{"compound": "LiSr2CoN2", "space_group": "P42/mnm", "method": "r2SCAN meta-GGA", "mean Bader basin volume (Li) [Å³]": 4.0, "mean Bader basin volume (Sr) [Å³]": 19.1, "mean Bader basin volume (Co) [Å³]": 24.3, "mean Bader basin volume (N) [Å³]": 19.7}
{"compound": "monoclinic Cu₂AgTeO₆", "space_group": "C2/c", "method": "r²SCAN+U", "mean Bader basin volume (Ag) [Å³]": 18.8, "mean Bader basin volume (Cu) [Å³]": 12.1, "mean Bader basin volume (Te) [Å³]": 9.2, "mean Bader basin volume (O) [Å³]": 13.7}
{"compound": "orthorhombic AlInZnF₆", "space_group": "Imma", "method": "r2SCAN meta-GGA", "mean Bader basin volume (Zn) [Å³]": 8.4, "mean Bader basin volume (In) [Å³]": 32.1, "mean Bader basin volume (Al) [Å³]": 3.0, "mean Bader basin volume (F) [Å³]": 13.9}
{"compound": "rhombohedral TiSbS₂", "space_group": "R3̄m", "method": "r2SCAN meta-GGA", "mean Bader basin volume (Ti) [Å³]": 9.0, "mean Bader basin volume (Sb) [Å³]": 28.4, "mean Bader basin volume (S) [Å³]": 23.2}
{"compound": "trigonal Sc₃Sb₂S", "space_group": "P3̄m1", "method": "r2SCAN meta-GGA", "mean Bader basin volume (Sc) [Å³]": 11.8, "mean Bader basin volume (Sb) [Å³]": 36.5, "mean Bader basin volume (S) [Å³]": 27.6}
{"compound": "CaZn(SO4)2", "space_group": "P-3", "method": "r2SCAN meta-GGA", "mean Bader basin volume (Ca) [Å³]": 12.4, "mean Bader basin volume (Zn) [Å³]": 8.7, "mean Bader basin volume (S) [Å³]": 3.4, "mean Bader basin volume (O) [Å³]": 14.6}
{"compound": "monoclinic C₃HF₆KO₄S₂", "space_group": "C2/c", "method": "r²SCAN+rVV10", "mean Bader basin volume (K) [Å³]": 20.0, "mean Bader basin volume (H) [Å³]": 5.0, "mean Bader basin volume (C) [Å³]": 6.9, "mean Bader basin volume (O) [Å³]": 17.4, "mean Bader basin volume (S) [Å³]": 6.8, "mean Bader basin volume (F) [Å³]": 15.1}
{"compound": "Sr4GaSn3", "space_group": "Pmm2", "method": "r2SCAN meta-GGA", "mean Bader basin volume (Sr) [Å³]": 22.8, "mean Bader basin volume (Ga) [Å³]": 40.7, "mean Bader basin volume (Sn) [Å³]": 46.8}